{"formula": "MgTlO6Br", "sg": "P312, No. 149", "xc": "DFT-r2SCAN", "cell volume per atom [A^3/atom]": 11.5}
{"formula": "Rb2AuBi", "sg": "Cmcm", "xc": "PET-OMat-S (machine-learned potential)", "cell volume per atom [A^3/atom]": 41.5}